Relaxed structures from a DFT study of amorphous Mo36Si54O10; melt-quenched

They can include metastable forms, forms that only their symmetry keeps from distorting, and reference structures, such as a clean host or a free molecule. Many lattices were held, and may come from another functional. Learned potentials proposed many of the starting structures, and made any amorphous part.

A cell of the glass (50 Mo, 14 O and 76 Si atoms), relaxed in PBEsol with its volume free:
140
Lattice="12.5741 0 0 0 12.5741 0 0 0 12.5741" pbc="T T T"
Si 7.001 6.95 0.022
Mo 1.562 2.504 0.138
Si 10.836 2.732 0.228
O 9.657 3.871 0.339
Si 0.357 0.273 0.431
O 12.23 3.574 0.386
Si 3.769 8.502 0.372
O 8.959 12.232 0.4
Mo 11.186 8.909 0.522
Si 0.609 10.429 0.53
Si 5.345 0.516 0.558
Si 7.34 9.434 0.677
Mo 2.913 0.071 0.849
Si 4.666 4.007 0.762
Mo 5.339 10.755 0.768
Si 10.526 6.5 0.889
O 1.66 4.517 0.964
Si 8.185 3.879 1.263
Si 7.518 12.099 1.254
O 10.599 1.766 1.481
Mo 6.235 2.414 1.811
Si 0.193 4.354 1.864
O 11.58 5.543 1.895
Si 3.515 2.203 2.023
Mo 8.56 7.7 2.019
Mo 2.645 9.904 2.041
Si 3.962 6.174 2.126
Mo 5.492 8.226 2.089
Mo 6.545 5.563 2.151
Si 12.039 1.398 2.325
Si 0.504 8.617 2.297
Si 9.997 10.225 2.265
O 0.102 2.892 2.67
O 11.069 11.399 2.822
Mo 4.683 0.268 3.075
Mo 7.602 10.374 3.061
Si 2.068 12.079 3.144
O 2.752 3.174 3.163
O 0.988 5.079 3.227
Si 5.079 10.422 3.347
Si 7.359 0.61 3.448
Si 8.827 5.677 3.382
Mo 11.131 7.334 3.414
O 0.532 0.189 3.513
Si 5.345 4.013 3.643
Mo 8.099 3.227 3.681
O 11.129 1.205 3.809
Si 2.564 4.654 3.859
Si 3.661 8.561 3.881
Si 6.745 7.463 4.072
Si 11.577 12.129 4.23
Si 9.161 8.778 4.329
Mo 4.379 6.242 4.421
Si 0.184 5.833 4.649
Si 10.113 2.328 4.682
Mo 1.361 8.278 4.867
Si 11.543 9.144 4.931
Mo 6.082 2.16 4.979
Mo 3.191 10.827 4.982
Si 8.683 11.592 4.971
Mo 10.179 4.919 5.326
Mo 6.859 5.054 5.324
Si 3.808 0.834 5.416
Mo 6.017 11.864 5.397
O 1.087 3.112 5.697
Si 7.148 9.719 5.657
Si 0.733 10.496 5.659
Si 8.426 6.843 5.88
Si 4.101 3.258 5.981
Si 10.786 7.169 6.047
Si 12.232 3.849 6.172
Mo 2.165 5.084 6.214
Si 8.327 3.165 6.264
Si 3.501 7.776 6.346
Mo 10.809 11.076 6.266
Si 9.926 0.84 6.49
Mo 6.059 7.671 6.514
Si 4.748 9.837 6.627
Si 1.953 12.278 6.591
Si 4.758 5.554 6.882
Si 6.418 0.905 7.17
Mo 2.222 2.09 7.161
Si 1.239 7.245 7.192
Mo 8.782 8.837 7.332
Mo 6.197 3.504 7.481
Mo 11.879 8.714 7.508
Mo 8.372 11.789 7.489
Mo 2.174 9.692 7.594
Mo 10.47 2.996 7.675
Si 9.485 5.258 7.719
Mo 4.156 12.045 7.677
Si 7.214 5.829 7.882
Mo 11.909 5.739 7.953
Si 0.019 11.036 8.03
Si 1.21 4.223 8.418
Si 0.073 2.024 8.495
Mo 3.733 3.855 8.478
Mo 6.365 10.617 8.49
Si 2.951 6.195 8.614
Mo 10.971 0.218 8.703
Si 10.283 10.329 8.738
Si 8.8 1.488 8.795
Si 6.457 8.133 8.816
Si 10.229 7.406 8.891
Mo 1.58 12.547 9.04
Si 3.805 1.388 9.224
Si 4.013 9.896 9.231
Mo 8.079 3.907 9.372
Mo 5.343 5.975 9.546
Mo 6.511 0.758 9.614
Mo 1.128 7.563 9.667
Si 10.682 4.313 9.756
Si 5.758 3.274 9.894
Si 8.204 9.45 9.895
Si 1.419 10.076 10.148
Mo 8.828 11.817 10.116
Mo 1.797 2.798 10.336
Mo 8.049 6.964 10.263
Si 11.747 8.905 10.363
Si 0.587 5.196 10.519
Si 3.47 7.602 10.515
Mo 4.372 11.828 10.693
Si 12.238 1.271 10.779
Mo 11.87 11.355 10.914
Si 3.728 4.441 10.975
Mo 11.109 6.538 10.994
Mo 5.587 8.796 11.018
Si 6.69 11.127 11.144
Si 2.309 0.56 11.205
O 10.852 2.179 11.295
Si 9.099 5.011 11.462
Mo 4.442 2.127 11.632
Si 7.031 2.016 11.735
Mo 6.695 4.49 11.905
Si 9.075 8.234 12.1
Si 2.875 10.481 12.118
Si 0.535 7.471 12.179
Si 9.803 10.91 12.251
Mo 4.535 6.285 12.432
Si 2.142 5.854 12.518

A cell of the glass (50 Mo, 14 O and 76 Si atoms), relaxed in PBEsol with its volume free:
140
Lattice="12.5958 0 0 0 12.5958 0 0 0 12.5958" pbc="T T T"
Si 6.281 0.238 0.179
O 2.156 0.32 0.346
Mo 12.455 2.639 0.258
Si 2.984 9.262 0.279
O 4.648 0.321 0.405
Si 9.939 2.482 0.443
Si 6.343 5.733 0.586
Si 0.47 0.232 0.683
Mo 11.16 8.642 0.715
O 3.176 4.525 0.95
Si 1.07 8.002 0.914
O 6.829 4.061 1.012
O 3.235 10.701 0.983
O 4.033 8.226 1.143
Si 6.986 10.561 1.091
Mo 9.693 10.832 1.098
O 6.934 1.374 1.322
Si 3.412 12.295 1.311
Si 1.846 3.697 1.45
Si 9.841 0.624 1.733
Mo 6.272 7.994 1.722
Si 8.744 8.228 1.697
Si 12.182 4.528 1.875
Si 6.619 2.813 2.039
Mo 10.536 6.405 2.159
Si 9.343 4.061 2.29
O 2.652 2.517 2.396
Si 3.342 7.318 2.366
Si 12.022 10.441 2.425
O 5.146 2.816 2.671
O 8.666 5.559 2.829
Mo 1.259 6.168 2.764
Mo 7.675 12.394 2.868
Si 0.102 0.523 2.994
Si 3.987 1.684 3.092
O 7.817 3.266 3.096
Si 12.309 8.047 3.054
Mo 11.276 2.534 3.162
Si 7.25 6.444 3.328
Si 7.698 9.838 3.254
Si 5.174 12.003 3.261
Si 2.345 12.354 3.463
Mo 10.1 9.11 3.57
Mo 10.645 12.009 3.68
Si 5.202 8.867 3.777
Si 1.176 9.943 3.949
Si 9.299 1.417 4.219
Mo 1.567 2.17 4.193
Si 11.15 4.921 4.153
Mo 4.677 6.458 4.166
Mo 3.551 10.508 4.542
Si 6.535 0.825 4.829
Si 2.624 5.098 4.756
Mo 2.756 8.067 4.79
Si 10.666 7.215 4.925
Si 7.825 3.712 4.965
Si 0.564 6.555 5.169
Si 8.157 8.183 5.205
Mo 6.369 10.785 5.175
Mo 3.954 0.47 5.349
Si 8.583 11.797 5.27
Mo 0.7 11.97 5.383
Si 12.106 1.676 5.541
Si 3.62 2.857 5.478
Mo 0.392 4.097 5.536
Si 10.766 10.508 5.561
Mo 6.891 5.966 5.702
Mo 10.122 3.246 5.751
Si 4.791 4.734 6.008
Si 9.288 5.657 6.025
Mo 12.425 8.773 5.957
Mo 5.547 8.439 6.244
Mo 6.086 2.673 6.363
Mo 10.424 0.222 6.614
Si 2.101 10.275 6.561
Si 4.506 11.023 6.84
Mo 1.845 1.856 6.851
Si 8.446 1.888 6.891
Si 7.8 9.936 6.989
Si 1.905 8.034 7.1
Si 2.365 4.333 7.256
Mo 3.723 6.489 7.315
Si 12.3 11.165 7.449
Mo 6.673 12.565 7.381
Si 11.117 4.592 7.512
Si 4.412 1.216 7.7
Mo 8.379 7.563 7.723
Mo 0.505 6.2 7.85
Si 11.03 7.567 7.777
Mo 8.067 4.408 7.943
Mo 10.215 9.911 7.954
Si 12.45 1.008 8.071
Si 6.208 6.219 8.134
Mo 2.041 12.171 8.204
Mo 3.635 9.396 8.496
Mo 0.407 3.474 8.632
Mo 4.903 4.019 8.597
Si 6.827 2.314 8.734
Mo 10.296 2.29 8.706
Si 6.136 8.621 8.752
Mo 0.567 9.351 8.92
O 8.118 12.267 8.926
Si 5.441 11.062 9.044
Si 9.913 12.276 9.046
Mo 2.908 2.375 9.266
Si 2.137 7.496 9.472
Mo 7.871 10.277 9.486
Mo 2.638 5.06 9.728
Mo 10.537 5.745 9.791
Si 9.686 8.234 9.874
Mo 4.652 6.885 9.973
Si 0.043 11.639 10.023
Si 3.972 0.23 10.093
Si 8.957 3.859 10.068
Mo 7.72 6.824 10.206
Mo 6.7 0.294 10.346
Si 6.637 4.662 10.27
Si 0.335 5.528 10.267
Si 2.261 10.712 10.294
Si 11.935 2.316 10.507
Si 5.136 2.377 10.608
Mo 10.674 10.31 10.654
Si 12 8.062 10.771
Mo 1.613 0.647 10.925
Si 8.824 1.63 10.9
Si 4.199 9.208 10.907
Si 1.46 3.295 11.119
O 3.735 5.626 11.345
Si 6.197 10.461 11.445
Si 8.681 11.694 11.591
Mo 10.903 0.365 11.682
Si 6.167 7.88 11.779
Si 10.93 4.362 11.898
Mo 8.317 9.097 11.964
O 4.755 3.077 12.081
Si 9.593 6.776 12.228
Mo 8.464 4.513 12.277
Si 4.403 4.649 12.488
Mo 12.262 6.275 12.507
Si 12.14 10.793 12.573

A cell of the glass (50 Mo, 14 O and 76 Si atoms), relaxed in PBEsol with its volume free:
140
Lattice="12.5923 0 0 0 12.5923 0 0 0 12.5923" pbc="T T T"
Si 8.718 7.566 0.025
Mo 12.147 0.783 0.161
Si 6.898 1.025 0.176
Si 0.489 7.996 0.262
Mo 2.321 0.898 0.386
Si 11.007 11.079 0.488
Mo 9.351 4.659 0.621
Si 3.67 6.28 0.684
Mo 9.213 0.185 0.899
Si 4.778 1.729 0.881
Mo 3.441 3.797 0.932
Mo 10.686 8.684 1.015
Si 3.921 9.687 1.219
Si 11.831 4.866 1.305
Si 6.763 11.352 1.344
Si 1.77 10.827 1.405
Si 8.744 2.591 1.734
Mo 0.715 2.937 1.761
O 8.234 6.085 1.773
Mo 4.163 12.111 1.905
Mo 2.276 7.893 2.053
Si 11.138 1.671 2.177
Si 1.978 5.37 2.22
O 6.115 7.366 2.403
Si 8.921 10.21 2.382
Mo 6.867 1.219 2.644
O 6.242 4.639 2.626
Mo 10.093 6.273 2.632
Mo 12.521 7.027 2.564
Si 2.875 1.794 2.683
Si 6.976 6.035 2.784
O 4.108 8.97 2.782
Mo 12.447 9.891 2.764
Si 11.075 11.961 2.777
Mo 0.996 0.076 2.91
Si 4.963 3.616 2.939
Mo 10.534 3.785 3.177
Si 5.35 8.261 3.538
Si 8.796 12.548 3.465
Si 10.589 8.514 3.636
Si 0.207 4.698 3.838
Si 5.727 11.986 3.77
Mo 2.623 3.905 4.084
Si 0.829 2.049 4.248
Si 8.832 2.323 4.172
Si 2.877 6.507 4.157
O 6.424 9.119 4.346
Mo 4.726 1.59 4.413
O 7.237 6.238 4.436
Si 3.042 12.317 4.368
O 4.614 7.09 4.509
Si 1.32 8.491 4.452
Mo 11.042 1.036 4.671
Mo 9.779 10.697 4.73
Si 12.441 11.391 4.935
O 2.568 9.468 4.975
Mo 8.877 4.835 5.122
Mo 11.016 6.231 5.09
Mo 9.034 7.568 5.293
O 6.204 11.362 5.305
Si 6.837 2.247 5.45
Si 11.119 3.474 5.536
Si 5.748 6.115 5.536
Si 7.361 10.014 5.478
Mo 0.965 6.239 5.737
Mo 4.962 3.943 5.937
O 3.624 11.511 5.909
Mo 11.921 8.991 6.03
Si 3.017 2.126 6.108
Si 9.311 0.032 6.263
Si 5.118 12.544 6.289
Si 2.712 4.701 6.438
O 6.302 7.323 6.466
Si 3.009 9.95 6.488
Mo 0.741 2.956 6.551
Mo 9.094 2.397 6.678
O 4.387 9.097 6.706
Si 11.792 0.882 6.948
Si 7.167 4.19 6.887
O 6.879 9.645 7.042
Si 9.04 6.014 7.3
Si 10.382 10.702 7.308
Si 9.703 8.429 7.502
Si 5.71 8.513 7.503
Si 0.967 10.872 7.512
Mo 11 4.567 7.7
Si 11.929 6.831 7.697
Si 1.585 7.874 7.715
Si 4.73 2.576 7.997
Si 7.359 1.835 8.163
Si 4.102 5.637 8.151
Mo 1.432 5.277 8.448
Si 2.357 2.805 8.499
Si 7.833 11.872 8.522
Mo 0.968 0.696 8.635
O 4.297 11.049 8.614
Mo 5.617 0.271 8.745
Mo 11.966 9.168 8.749
Mo 10.151 0.184 8.786
Si 10.015 2.617 9.149
Si 0.008 3.2 9.139
Mo 8.225 4.256 9.082
Si 7.49 6.811 9.057
Si 3.093 12.098 9.401
Mo 9.239 9.908 9.509
Si 5.915 4.862 9.61
Mo 9.987 6.868 9.554
Mo 5.203 7.457 9.721
Si 11.959 11.384 9.695
Si 1.806 9.53 9.811
Si 4.378 9.791 9.863
Si 12.074 5.287 10.079
Mo 3.658 4.046 10.254
Si 2.803 6.408 10.258
Mo 0.489 7.466 10.275
Si 11.767 1.317 10.385
Si 5.476 2.29 10.402
Mo 7.847 1.375 10.58
Si 3.003 1.643 10.664
Si 7.391 8.664 10.75
Si 7.033 11.453 10.723
Si 9.844 4.656 10.798
Si 9.474 12.014 11.048
Si 1.106 12.521 11.016
Si 10.747 8.85 11.105
Mo 7.387 6.009 11.366
Mo 4.894 0.185 11.471
Si 7.638 3.562 11.657
Mo 2.943 10.995 11.686
Mo 11.837 3.465 11.776
Mo 2.975 8.244 11.846
Mo 0.334 10.199 11.82
Si 1.661 3.161 11.919
Mo 5.532 9.967 12.04
Si 9.774 2.195 12.134
Si 5.336 4.639 12.13
Mo 11.065 6.482 12.176
Si 5.592 7.507 12.271
Mo 1.311 5.654 12.467
Mo 8.541 10.137 12.512
